r2SCAN+rVV10 run on TiO2 (rutile, P4₂/mnm, clean (110) surface), top Ti atom (originally bonded to 5 O) carrying 3 hfac (the surface has 3 H on its O atoms), cell area 1.15 nm² (remark: a state may be metastable; crowded by its periodic images; sensitive to the slab's thickness) finished: atomic charge of Ti from Bader analysis = 2.37 e, total Bader charge of the ligands = -2.08 e, outward relaxation of the Ti atom = 1.86 angstrom, shortest Ti-surface bond distance, d_min = 1.89 angstrom, number of bonds still linking the Ti atom to the surface = 3